formula & symmetry & functional & remark & ΔH$_f$ [eV per atom] \\
\hline
Si3As4 & Fd-3m & DFT (LDA) & - & 0.13 \\
Mg2CdSc6Zn3 & Cmmm & DFT (LDA) & doubtful: it includes the strain energy of another functional's geometry & -0.26 \\